Calculated properties

Crystal; Symmetry; System; Theory; Remark; Result
nitrided SiO2 on the polar faces of 4H-SiC; -; "O atom (bonded to 1 H at 0.97 Å and 1 Si at 1.60 Å with an angle of 125°; bonded to the added H; 1.2 Å into the amorphous SiO2 from the interface at the C face (000-1) of 4H-SiC) at interstitial H (charge 0; spin moment 1 μB; 1.0 Å into the amorphous SiO2 from the interface at the C face (000-1) of 4H-SiC) in a stack"; r2SCAN ΔSCF on HSE06 geometries; "atoms' shifts narrowly missed their lab check; one small model of the interface; the mean of any spin-split line; the H stays a proton, with its electrons on the stack's own atoms"; O 1s BE shift (reference: mean peak position inside the amorphous SiO₂, defect absent) -0.32 eV
hafnon (hafnium(IV) silicate); -; defect pair of a Hf vacancy and a H interstitial defect (V_Hf–Hᵢ), charge -3, atom: O with 1 Si at 1.59 Å and 1 Hf at 2.06 Å, 2.2 Å from the defect; r2SCAN ΔSCF; such values missed their lab check; "O 1s core-level shift relative to the perfect crystal -2.17 eV; O 1s initial-state CLS vs. defect-free bulk -2.19 eV; final-state term of the O 1s CLS (referenced to the defect-free bulk) 0.02 eV"
bare W(110); -; "O atom (in C2H4O; bonded to H and C, and to W of the surface) of reacted acetic acid (split into C2H4O (on W) and O (on W)), coverage 0.88 per nm²"; PBEsol ΔSCF on r2SCAN+rVV10 geometries; "not checked against measurements; other products may be lower"; XPS chemical shift of O 1s vs. O bonded to H and C in the free AcOH molecule, corrected by adding the adsorbate-free surface's work function -2.28 eV
HfZrO₄ (hafnium zirconate); Pc, monoclinic; Pt dopant on a Hf site (Pt_Hf), polar orthorhombic phase, Hf and Zr in alternate (001) planes, charge 0, atom: O with 1 Hf at 2.01 Å and 2 Zr at 2.02 to 2.13 Å, 2.9 Å from the defect; PBEsol ΔSCF on r2SCAN geometries; such values missed their lab check; "O 1s XPS chemical shift vs. the equivalent site in the defect-free crystal -0.57 eV; O 1s BE shift referenced to the mean over O sites in the pristine host -0.34 eV"
α-quartz silicon(IV) oxide; P3₂21, trigonal; P dopant on an O site (P_O), charge -1, atom: O with 2 Si at 1.59 to 1.64 Å, 3.0 Å from the defect; PBEsol ΔSCF on r2SCAN geometries; such values missed their lab check; O 1s core-level shift relative to the perfect crystal -1.44 eV
monoclinic gallia; -; Mg dopant on a Ga site (Mg_Ga), charge -1, on the Ga site with 6 O at 1.94 to 2.07 Å, atom: O with 2 Ga at 1.81 to 1.90 Å and 1 Mg at 2.02 Å, 2.0 Å from the defect; HSE06 ΔSCF on r2SCAN geometries; such values missed their lab check; "O 1s XPS chemical shift vs. the equivalent site in the defect-free crystal -0.93 eV; O 1s BE shift referenced to the mean over O sites in the pristine host -1.16 eV"
Si(001)–SiO₂ interface model 3; -; "added O atom (bonded to 1 H at 0.97 Å and 1 Si at 1.64 Å with an angle of 119°; 0.1 Å into the amorphous SiO2 from the interface) at a Si dangling bond (backed by three Si, a centre of the Pb family) with added OH (charge 0; 0.3 Å into the Si from the interface) in a stack"; r2SCAN ΔSCF on HSE06 geometries; "atoms' shifts narrowly missed their lab check; one small model of the interface; includes a wider rearrangement of the stack; atoms move off their sites"; O 1s BE shift (reference: mean peak position inside the amorphous SiO₂, defect absent) -1.37 eV
In-Ga-O in the amorphous phase (In:Ga at. ratio 3:1); -; "O atom (of a hydroxyl; neighbours In at 2.18 Å (which has 6 O), In at 2.23 Å (6 O), In at 2.30 Å (5 O); H at 0.994 Å; 0.99 Å from the defect) at interstitial H (charge -1; as a hydroxyl; nearest metals In at 2.7 Å, In at 2.7 Å, In at 2.7 Å, In at 2.8 Å and In at 2.9 Å)"; LAK ΔSCF on r2SCAN geometries; "a learned potential made the glass; it may ionize in a larger cell; metals trap two of the electrons, and in HSE06 such forms are almost never as stable as charge +1; without the cell's charged background, about 0.2 eV higher per unit of positive charge"; ΔE_B(O 1s) with respect to the pristine-film O average 0.94 eV
amorphous In-Ga-Zn oxide (In:Ga:Zn = 2:1:1); -; O atom (neighbours Ga at 1.87 Å (which has 5 O), Ga at 1.89 Å (4 O), In at 2.12 Å (5 O)), defect-free, quenched sample 2; r2SCAN ΔSCF; "not checked against measurements; a learned potential made the glass"; ΔE_B(O 1s) with respect to the pristine-film O average 0.25 eV
amorphous InGaZnO₄ quenched at 270 K/ps; -; "O atom (of a hydroxyl; neighbours Ga at 1.83 Å (which has 4 O); H at 0.969 Å; 0.97 Å from the defect) at interstitial H (charge -1; as a hydroxyl; nearest metals Ga at 2.3 Å, Ga at 2.8 Å, In at 3.3 Å, In at 3.3 Å and In at 3.6 Å)"; LAK ΔSCF on r2SCAN geometries; "a learned potential made the glass; metals trap two of the electrons, and in HSE06 such forms are almost never as stable as charge +1; without the cell's charged background, about 0.2 eV higher per unit of positive charge"; ΔE_B(O 1s) with respect to the pristine-film O average 0.81 eV
Si(001) with an overlayer of HfSiO₄; -; "O atom (bonded to 2 Si at 1.64 to 1.66 Å with an angle of 141°; 4.2 Å from the defect's centre; 0.1 Å into the Si from the interface) at a Si dangling bond (backed by three Si) (charge -1; 0.3 Å into the Si from the interface) in a stack"; HSE06 ΔSCF; "atoms' shifts narrowly missed their lab check; one small model of the interface"; O 1s core-level shift (CLS) referenced to the same atom in the defect-free cell -0.34 eV
B1 magnesium monoxide; -; Sn dopant on a Mg site (Sn_Mg), charge 0, atom: O with 5 Mg at 1.97 to 2.15 Å and 1 Sn at 2.31 Å, 2.3 Å from the defect; HSE06 ΔSCF on r2SCAN geometries; such values missed their lab check; O 1s core-level shift relative to the perfect crystal -0.56 eV
single-layer WS₂ with an amorphous HfO₂ overlayer; -; "O atom (bonded to 1 H at 0.97 Å and 3 Hf at 2.42 to 2.49 Å; 1.8 Å into the amorphous HfO2 from the interface) in a stack"; PBEsol ΔSCF on HSE06+D3(BJ) geometries; "atoms' shifts narrowly missed their lab check; one small model of the interface"; "O 1s binding energy shift relative to the average inside the amorphous HfO₂ 1.63 eV; initial-state contribution to the O 1s core-level shift relative to the mean line inside the amorphous HfO₂ 1.09 eV; O 1s final-state shift vs. the mean BE inside the a-HfO₂ layer 0.54 eV"
bare AlN(101̄0) surface; -; "O atom (in C2H5O; bonded to C, and to Al of the surface) of reacted EtOH (split into C2H5O (on Al) and H (on N)), coverage 1.08 per nm²"; HSE06 ΔSCF on r2SCAN+rVV10 geometries; "not checked against measurements; other products may be lower"; core-level O 1s binding-energy shift (relative to O bonded to H and C in gaseous EtOH) -3.28 eV
W(001)/o-Hf₀.₅Zr₀.₅O₂/W(001) capacitor with an excess of 6.0 O/nm²; -; "O atom (bonded to 2 Hf at 2.02 to 2.17 Å and 1 W at 2.07 Å; 2.5 Å from the defect's centre; 1.9 Å into the orthorhombic Hf0.5Zr0.5O2 from the electrode's outer plane that the polarization points away from) at interstitial O (in the electrode's outer plane that the polarization points away from) in a stack"; PBEsol ΔSCF on r2SCAN geometries; "atoms' shifts narrowly missed their lab check; one small model of the interface; the stack has a lower, rebuilt form"; "O 1s core-level shift (CLS) referenced to the same atom in the defect-free cell -0.06 eV; O 1s binding-energy shift excluding final-state screening, vs. the same atom with no defect -0.26 eV; O 1s chemical shift due to final-state effects, relative to the same atom in the defect-free system 0.20 eV"
(0001)-oriented β-Si₃N₄ with surface concentrations of 6.0 × 10¹⁴ NH₂/cm² and 6.0 × 10¹⁴ NH/cm²; -; "O atom (bonded to C and Hf; accepting an H bond from N; one of 4 alike) of intact adsorbed Hf(OMe)4, coverage 0.67 per nm²"; r2SCAN ΔSCF on r2SCAN+rVV10 geometries; not checked against measurements; "O 1s CLS vs. the central O of C–O–Hf in gaseous Hf(OMe)4 -1.65 eV; initial-state part of the O 1s shift (relative to O bonded to C and Hf in gaseous Hf(OMe)4) -0.63 eV; final-state (screening) part of the O 1s shift (relative to O bonded to C and Hf in gaseous Hf(OMe)4) -1.02 eV"